Calculated properties

Formula	Symmetry	Functional	Remark	ΔHf [eV per atom]
TaNbNi	No. 69	HSE06 hybrid DFT	doubtful: it includes the strain energy of another functional's geometry	-0.2
Ag₉Cu	No. 10	DFT (PBEsol)	-	0.0
Sr₂CaPbSe₄	No. 10	PBEsol+D3(BJ)	doubtful: it includes the strain energy of another functional's geometry	-1.7
Nb₂WSi₃Ge₃	No. 5	mBEEF	-	-0.3
Ti2NbGe6	C222	r2SCAN+D3(BJ)	-	-0.4
PtVMoSe₆	No. 8	rVV10	-	-0.5
TiPdGe	No. 187	DFT (PBEsol)	-	-0.7
Ta₆MoW₄Co	No. 44	r2SCAN meta-GGA	-	-0.1